Calculated properties

## SnGe7S2Se6 (Pm), +1.6% (001) biaxial strain, out-of-plane dimension fixed
DFT-PBEsol results
remark: doubtful
electron band mass: 0.26 m_e

## Cd3ZnSe4 (Cm), (010) biaxial strain, ε = -2%
DFT-PBEsol results
electron band mass: 0.07 m_e

## CuBiO2 (Immm), (010) biaxial strain, ε = -1.5%
DFT-r2SCAN results
electron band mass: 0.37 m_e

## Sn2AlTaO6 (P4/mmm)
rSCAN results
remark: doubtful
electron band mass: 0.43 m_e

## Ga2AlAs3 (P3m1)
r2SCAN+D3(BJ) results
electron band mass: 0.08 m_e

## Al3AsSb2 (Imm2)
DFT-PBEsol results
electron band mass: 0.35 m_e

## TiGeSi2O8 (P3m1), at 10 gigapascals
PBEsol+U results
electron band mass: 0.93 m_e

## Mo2Se3Te (P3m1), (0001) biaxial strain, ε = +1.5%
LDA (VWN) results
remark: doubtful
electron band mass: 0.57 m_e

## Ga4Te2SeS (Pm)
DFT (LDA) results
electron band mass: 0.28 m_e

## AlSc6InN8 (C2/m)
DFT-PBEsol results
electron band mass: 0.27 m_e

## Ca2ZrTiO6 (I4/m), on the lattice of Sr2ZrTiO6
DFT-PBEsol results
remark: doubtful
electron band mass: 0.91 m_e

## pyrite-type magnesium ditelluride (Pa-3)
PBE+D3 results
electron band mass: 0.43 m_e

## H4SnN2F2 (C2/m), applied [001]–[010] shear of +1.5%
GLLB-SC results
electron band mass: 0.47 m_e

## BaPbTi2O6 (Amm2)
RPBE results
electron band mass: 1.17 m_e

## MgZnSiO4 (C2/m), -2% uniaxial strain along [010]
DFT-PBE results
electron band mass: 0.37 m_e

## SrAl2ZrO6 (Imm2)
DFT-PBE results
electron band mass: 1.25 m_e